crystal, symmetry, case, method, remark, result
V6Te3Se, Amm2, -, rev-vdW-DF2, doubtful: it relaxed to a cell whose proportions differ from the given one's by over 8%, density of states within about 0.4 eV of the Fermi level 0.754 states/eV per atom; energy of mixing from V3Te2 and V3Se2 in the I4/mmm structure 3.164 meV/atom
V4MnAl, P4/mmm, -, r²SCAN, -, energy of formation -0.1 eV per atom
In5GaPSb5, Cm, "Mg substituting for In (site 1 of 5), 1 in 15", N12, -, substitution energy 0.3 eV
La2AsSe, C2/c, -, PBEsol, -, energy of formation -1.8 eV per atom